Simulation summary

ordered ZnSn0.5Si0.5As2 (I-4, #82), (110) surface, top layer ZnSnAs2, then As and, on the other side, top layer As, then ZnSi / DFT-r2SCAN / average surface formation energy 0.71 J/m2 / unoccupied surface-state position below the conduction band edge 0.39 eV / isotropic part of the mean tensile surface stress 0.6 N/m